Computed values

At the r2SCAN on r2SCAN+rVV10 geometries level, a surface O atom (bonded to Si, and to Hf of the adsorbate; 0.3 Å below the adsorbate-free surface's top heavy atom) beside the adsorbed product of the step O-HfBr3* + H2O → O-HfBr2(OH)* + HBr (earlier: HfBr4 binds at O-H and loses Br as HBr) on α-cristobalite SiO2 (101) with silanol number αOH = 4.9 nm⁻² (single silanols) (surface coverage 0.61 nm⁻²) (remark: the product may have lower forms) shows a Bader charge of O (ground state) of -1.44 e and a Bader charge of O (with the core hole, counting its charge) of -0.82 e.